* c-HfO$_{2}$: WC computed bandgap energy 3.69 eV; vs lab value: HfO2 (phase not stated): band gap = 5.8 eV (approximate value)
* ordered NbGa$_{0.5}$Al$_{1.5}$ in #166: DFT-LDA density of electronic states g(E) within roughly 0.2 eV on either side of the Fermi level 0.552 states/eV per atom
* Cu2InGaO4 in Pnnm: DFT (PBEsol) (remark: doubtful) mean electronic dielectric constant ε$_{∞}$ 5.799, κ$_{l}$,avg (300 K) 13.19 W/m-K, directionally averaged lattice thermal conductivity at 300 K without isotope scattering 13.38 W/m-K, polarization-averaged long-wavelength refractive index 2.408
* Cs$_{2}$SnCl$_{2}$I$_{2}$ in #139, (100) biaxial strain, ε$_{∥}$ = +1.6%, ε$_{⊥}$ = 0: hybrid DFT (HSE06) computed bandgap energy 2.21 eV; vs lab value: unstrained Cs2SnCl2I2 (I4/mmm): band gap = 2.62 eV
* CaRh2Ge2 in I4/mmm: DFT (PBEsol) out-of-plane (c-axis) ρλ product 13.66 10⁻¹⁶ Ω m²
* InB5P4As2 in P3m1: DFT (r2SCAN) density of electronic states g(E) within roughly 0.4 eV on either side of the Fermi level 0.138 states/eV per atom
* TiAs in #187, -3% (0001) biaxial strain: DFT (r2SCAN) (remark: without LO-TO splitting) ω$_{max}$(Γ) 274 1/cm
* InAl5P6 in R3: DFT (r2SCAN) directionally averaged hole effective mass (harmonic mean) 0.428 mₑ
* In$_{2}$Al$_{5}$Sb$_{4}$As$_{3}$ in #160, P = 2 GPa: hybrid DFT (HSE06) volumetric strain -3.134 %
* Zr2S in P-3m1: GFN1-xTB (tight binding) density of electronic states g(E) within roughly 0.2 eV on either side of the Fermi level 3.746 states/eV per atom, mean Fermi speed 0.633 10⁵ m/s
* B$_{6}$NP$_{5}$ in #25: DFT (PBEsol) incompressibility 183 GPa
* Sr6Sb2AsBr3 in C2/m: DFT (r2SCAN) cell volume per atom 35.9 Å3/atom